Simulation summary

Ca1 Ga6 Ni4 (P-6m2, hexagonal) was studied in r²SCAN, where its formation energy from the elements equals -0.40 eV/atom.

ordered CaTe0.5Se0.5 (R-3m, rhombohedral) was studied in the study of doping limits (r2SCAN+rVV10, against HSE06's band edges), where its EF − EV at the p-type doping limit equals -0.62 eV, its CBM energy minus n-type Fermi-level pinning energy equals -1.18 eV and its larger of the doping-limit offsets EC − E_lim(n) and E_lim(p) − EV equals -0.62 eV.

F1 Mg1 P2 Sr5 (I4/mcm, tetragonal) was studied in r²SCAN, where its calculated energy band gap equals 0.56 eV.

Within G0W0 from r2SCAN, LiGeSi3As4 (Pbam) (start: r²SCAN) is found to have a minimum direct G0W0 band gap (r2SCAN starting point) of 1.95 eV and an offset of the smallest direct gap above the band gap in G0W0 starting from r2SCAN of 0.46 eV.

Ni1 O14 Re2 Te1 Zn2 (P-31c, trigonal) was studied in r2SCAN+rVV10, where its V/N equals 12.5 Å3/atom.

Within r²SCAN, Ge2 Pd1 Zr5 (100) (Cmcm, orthorhombic) is found to have a surface energy of 1.65 J/m².

Ba2 Mn3 O12 Rb2 Te1 (P-3m1, trigonal) was studied in r2SCAN+U, where its largest local moment equals 2.54 μ_B, its saturation magnetization equals 0.00 T and its energy advantage of parallel spin alignment over the best alternative arrangement equals -99 meV per magnetic atom.

Within r²SCAN, Pt1 Sb1 Si1 (100) (Pbca, orthorhombic) is found to have a surface energy of 1.29 J/m².

Within r²SCAN, Hf1 In1 N5 Sc3 (R3m, rhombohedral) is found to have a magnetization M of 0.00 Bohr magnetons per atom.

Ag1 Cu4 O5 (I4/m, tetragonal) was studied in r2SCAN+rVV10, where its magnetization M equals 0.00 Bohr magnetons per atom.

Se1 Si4 Zr3 (Pmmn, orthorhombic) was studied in r²SCAN, where its density equals 5.45 g/cm3, its E_hull (compound itself excluded from the hull) equals 9 meV per atom, its crystal binding energy relative to isolated atoms equals 5.72 eV/atom and its DOS(EF) equals 0.28 per eV per atom.

Fe1 Ir2 Ni2 (R-3m, rhombohedral) was studied in r²SCAN, where its modulus of rigidity equals 103 GPa and its Young's modulus of elasticity equals 274 GPa.